Calculated properties

| crystal | case | method | remark | result |
|---|---|---|---|---|
| gas-phase dissociative electron attachment e⁻ + SiH2(NsBu2) → SiH2⁻ + NsBu2 | - | B2GP-PLYP-D3(BJ)//ωB97X-D3(BJ) | not checked against measurements | reaction threshold energy from thermochemistry at 0 K 1.94 eV |
| amorphous In-Ga-O with In:Ga = 1:1 | O atom (bonded to 3 In and 1 Ga; 3.20 Å from the defect) at interstitial H (charge -1; as a hydroxyl; nearest metals In at 2.7 Å, In at 2.7 Å, Ga at 2.9 Å, In at 3.0 Å and In at 3.0 Å) | DFT-r2SCAN | such values missed their lab check; a learned potential made the glass; metals trap two of the electrons, and in HSE06 such forms are almost never as stable as charge +1 | C_Q (e²qQ/h) of ¹⁷O 3.19 MHz; electric-field-gradient (EFG) asymmetry η 0.39 |